Computed values

We ran r²SCAN+SOC on a (110)-oriented HfTiMoCu surface (space group No. 99) (6.9 Å film) and found that its work function φ is 4.35 eV.